- NbSnPtSe6 (space group R3), in the NbSnPtS6 lattice: HISS+SOC mean density of states in a window of roughly ±0.2 eV centred on EF 0.338 states/eV per atom
- Fe4Ni3 (space group I4/mmm), [001] axis strained by -3.6%, remaining dimensions unchanged: r²SCAN mean density of states in a window of roughly ±0.2 eV centred on EF 0.777 states/eV per atom, spin polarisation of the electronic states near the Fermi level -67.57 %, maximum atom-resolved spin moment 2.824 μB, total energy per atom referenced to zero strain 14.31 meV/atom, uniaxial stress σ (positive in tension) -11.11 GPa
- Mn2RuGaN (space group P4/mmm): r²SCAN-L mean density of states in a window of roughly ±0.2 eV centred on EF 0.708 states/eV per atom, spin polarisation of the electronic states near the Fermi level -4.51 %, maximum atom-resolved spin moment 1.618 μB
- Ti2GaC MAX phase, +2.4% [0001] uniaxial strain: MS-PBEl mean density of states in a window of roughly ±0.2 eV centred on EF 0.333 states/eV per atom, total energy per atom referenced to zero strain 5.660 meV/atom, uniaxial stress σ (positive in tension) 5.003 GPa
- CsCl-type FeSi: r²SCAN mean density of states in a window of roughly ±0.2 eV centred on EF 0.326 states/eV per atom, mean carrier speed at the Fermi energy 1.711 10⁵ m/s
- PtRh3Al (space group Imm2): HSE mean density of states in a window of roughly ±0.2 eV centred on EF 0.461 states/eV per atom
- Y2NiCu (space group P21/m): r²SCAN mean density of states in a window of roughly ±0.2 eV centred on EF 0.645 states/eV per atom
- NbGe2 (space group I4/mmm), +0.75% biaxial strain in the (001) plane: DFT-LDA mean density of states in a window of roughly ±0.2 eV centred on EF 0.330 states/eV per atom, mean carrier speed at the Fermi energy 6.673 10⁵ m/s
- BSe (space group P63/mmc): r²SCAN mean density of states in a window of roughly ±0.2 eV centred on EF 0.178 states/eV per atom, mean carrier speed at the Fermi energy 11.36 10⁵ m/s
- Cs2LiVI6 (space group P-3m1), +3% [0001] uniaxial strain: vdW-DF2 mean density of states in a window of roughly ±0.2 eV centred on EF 0.727 states/eV per atom, spin polarisation of the electronic states near the Fermi level 99.30 %, maximum atom-resolved spin moment 2.190 μB, total energy per atom referenced to zero strain 2.843 meV/atom, uniaxial stress σ (positive in tension) 0.692 GPa
- Zr2TiBi (space group Cmcm): SOGGA11 (remark: doubtful: it relaxed to a cell whose proportions differ from the given one's by over 8%) mean density of states in a window of roughly ±0.2 eV centred on EF 1.183 states/eV per atom
- Ni3In (space group P63/mmc), biaxially strained by +4.5% in the (0001) plane, cell otherwise fixed: GGA-PBEsol mean density of states in a window of roughly ±0.2 eV centred on EF 1.117 states/eV per atom, spin polarisation of the electronic states near the Fermi level -38.42 %, maximum atom-resolved spin moment 0.186 μB, total energy per atom referenced to zero strain 51.62 meV/atom, average in-plane stress (tensile positive) 12.99 GPa
- A15 V3Ga: rVV10 mean density of states in a window of roughly ±0.2 eV centred on EF 1.858 states/eV per atom, spin polarisation of the electronic states near the Fermi level -2.14 %
- AlGa (space group R-3m), biaxially strained by -1.5% in the (0001) plane: LAK mean density of states in a window of roughly ±0.2 eV centred on EF 0.362 states/eV per atom, mean carrier speed at the Fermi energy 15.05 10⁵ m/s
- Zr4ZnC2Bi (space group P-6m2), +1% biaxial strain in the (10-10) plane: GGA-PBEsol mean density of states in a window of roughly ±0.2 eV centred on EF 0.585 states/eV per atom, total energy per atom referenced to zero strain 1.720 meV/atom, average in-plane stress (tensile positive) 1.940 GPa
- Au3AgSn3 (space group Cm), in the Ni3AgSn3 lattice: GGA-PBEsol mean density of states in a window of roughly ±0.2 eV centred on EF 0.285 states/eV per atom
- beta-CeZnPO: PBEsol+SOC mean density of states in a window of roughly ±0.2 eV centred on EF 1.356 states/eV per atom, maximum atom-resolved spin moment 0.803 μB, largest magnitude of the atomic orbital moment μL 0.693 μB
- PtPd2NiGe4 (space group Pm), +4.5% [001] uniaxial strain: HSE mean density of states in a window of roughly ±0.2 eV centred on EF 0.248 states/eV per atom
- Sc2FeGa4Sn2 (space group I4/mmm), biaxially strained by +0.75% in the (001) plane: HSE (remark: doubtful) mean density of states in a window of roughly ±0.2 eV centred on EF 0.203 states/eV per atom
- Fe3N2 (space group R-3c): MS-PBEl mean density of states in a window of roughly ±0.2 eV centred on EF 1.143 states/eV per atom
- Pd2AlPb3 (space group Fmm2), in the Pd2InPb3 lattice: GGA-PBEsol mean density of states in a window of roughly ±0.2 eV centred on EF 0.413 states/eV per atom, isotropic shear modulus μ (Hill approximation) 22.36 GPa, VRH Young's modulus 60.24 GPa, ν_VRH 0.347, longitudinal wave velocity of the polycrystalline aggregate 2.978 km s⁻¹, transverse sound velocity vt of the polycrystalline aggregate 1.440 km s⁻¹
- FeZn (space group P4/mmm): vdW-DF-cx mean density of states in a window of roughly ±0.2 eV centred on EF 0.493 states/eV per atom, mean carrier speed at the Fermi energy 4.638 10⁵ m/s, spin polarisation of the electronic states near the Fermi level -36.36 %, maximum atom-resolved spin moment 2.339 μB
- InMoIr2 (space group P4/mmm), in the MgMoIr2 lattice: WC+SOC mean density of states in a window of roughly ±0.2 eV centred on EF 0.458 states/eV per atom, mean carrier speed at the Fermi energy 6.041 10⁵ m/s
- Hf2Ta3Bi4 (space group Cm), in the Hf2Ta3Sb4 lattice: r²SCAN-L mean density of states in a window of roughly ±0.2 eV centred on EF 0.580 states/eV per atom